Formula	Symmetry	Case	Functional	Remark	Result
Pd2GeSi	P4mm, No. 99	-	AM05	-	DOS near EF (about ±0.4 eV) 0.284 states/eV per atom
YCuSi	Pmmm, No. 47	B_i^× center, pure-element reservoirs, 24-atom supercell	hybrid DFT (HSE06)	doubtful: it includes the strain energy of another functional's geometry	defect formation energy 1.64 eV
Ga6PSb5	Pm, No. 6	Si_Ga center (site 2 of 6), substitution level 1/12	DFT (r2SCAN)	-	cell length a 7.324 angstrom; lattice constant b 4.321 angstrom; cell parameter along the c axis 10.32 angstrom; average nearest-neighbor distance at the 4-coordinate dopant site 2.545 angstrom; relative change in volume per atom -0.219 %
Pb4Sn2Se5Te	P3m1, No. 156	V_Pb^× center (site 2 of 4), 36 atoms/cell	DD-PBE0	-	computed largest gap near EF 0.312 eV
NbPdSi	Pnma, No. 62	(110) surface, d_slab = 8.1 Å	HISS	-	workfunction 4.08 eV
Y2RuFe3	P63/mmc, No. 194	(10-10) surface, d_slab = 8.7 Å	DFT (r2SCAN)	doubtful	E_surf 1.38 J/m²
ZrAl3	C2/m	neutral Zr-on-Al antisite (site 3 of 3), 32-atom cell	DFT (PBEsol)	doubtful: it relaxed to a cell whose proportions differ from the given one's by over 8%	DOS near EF (about ±0.4 eV) 0.320 states/eV per atom
Sr5Ga2	C2/c	(001) surface, 12.1 Å film	DFT (r2SCAN)	-	DOS near EF (about ±0.2 eV) 1.091 states/eV per atom